First-principles data

Zr4CN3 (P4/mmm)
functional: PET-OMAD-S (machine-learned potential)
enthalpy of formation: -1.74 eV/atom

MoRu2Al (Fm-3m)
functional: AM05
enthalpy of formation: -0.28 eV/atom

TlScSe2 (I4/mcm)
functional: vdW-DF2
enthalpy of formation: -1.29 eV/atom

Y3ScSb4 (Pm-3m)
functional: GGA-PBEsol
enthalpy of formation: -1.12 eV/atom

Ag2Au (R-3m)
functional: revPBE
enthalpy of formation: -0.03 eV/atom

NaAsCO (R3m)
functional: WC
remark: doubtful: it includes the strain energy of another functional's geometry
enthalpy of formation: -0.35 eV/atom

Al3PAs2 (P3m1)
functional: r²SCAN
remark: doubtful: it includes the strain energy of another functional's geometry
enthalpy of formation: -0.66 eV/atom

RuVN2 (P-6m2)
functional: GGA-PBE
enthalpy of formation: -0.37 eV/atom

ZnGeN2 (R3m)
functional: GGA-PBEsol
enthalpy of formation: -0.14 eV/atom

WMoGe (I-4m2)
functional: GGA-PBE
remark: doubtful: it includes the strain energy of another functional's geometry
enthalpy of formation: 0.71 eV/atom

TiPdSi (F-43m)
functional: GGA-PBEsol
enthalpy of formation: -0.70 eV/atom

HfZrSi2O8 (I-4m2)
functional: LDA
enthalpy of formation: -3.61 eV/atom

HgAlGaS4 (I-4)
functional: GGA-PBEsol
enthalpy of formation: -0.71 eV/atom

HfTiN (Pmn2_1)
functional: r²SCAN
enthalpy of formation: -1.37 eV/atom

damiaoite (PtIn2)
functional: GGA-PBE
enthalpy of formation: -0.41 eV/atom

inverse perovskite Ti3InC
functional: LDA
enthalpy of formation: -0.65 eV/atom

Cr3Si-type Mo3Al
functional: PET-OMat-S (machine-learned potential)
enthalpy of formation: -0.21 eV/atom

CdCo2Ge (Fm-3m)
functional: PET-OMat-S (machine-learned potential)
enthalpy of formation: 0.18 eV/atom

Mo3Ag (Pm-3m)
functional: GGA-PBEsol
enthalpy of formation: 0.38 eV/atom

HfTaN2 (P-6m2)
functional: LDA
enthalpy of formation: -2.07 eV/atom

ordered Mg0.5Zn0.5O (I4_1/amd)
functional: r²SCAN
enthalpy of formation: -2.30 eV/atom

WMoN (R3m)
functional: SevenNet-l3i5 (machine-learned potential)
enthalpy of formation: -0.14 eV/atom

TiAlRu2 (P4/mmm)
functional: MACE-MPA-0 (machine-learned potential)
enthalpy of formation: -0.75 eV/atom

Hf2WCN2 (P3m1)
functional: GGA-PBEsol
enthalpy of formation: -0.94 eV/atom